Computed values

[r²SCAN] 4H-silicon carbide, Si-site B next to Si-site vanadium, 4H polytype, charge 0, on the Si site with 4 C at 1.89 to 1.90 Å and the Si site with 4 C at 1.88 to 1.89 Å, atom: B with 4 C at 1.74 to 1.82 Å, part of the defect: QTAIM atomic charge of B in the ground state = 1.70 e
[r²SCAN] bromellite (beryllia), B–vacancy complex (B(Be)–V(Be)), charge -1, atom: B with 4 O at 1.42 to 1.55 Å, part of the defect: QTAIM atomic charge of B in the ground state = 2.37 e
[r²SCAN] cubic purple gold (Fm-3m), interstitial B, another low site, B next to 1 Au and 4 Al, 1.40 Å from the nearest ideal Au site: partial charge on boron from Bader analysis = -1.91 e, Bader atomic volume of boron = 19.0 Å³
[r²SCAN] Mo3Al (Pm-3n), B trapped at a vacancy of Mo, B next to 11 Mo and 1 Al, one Al atom moved from its own site to a site of Mo: partial charge on boron from Bader analysis = -0.88 e, Bader atomic volume of boron = 12.2 Å³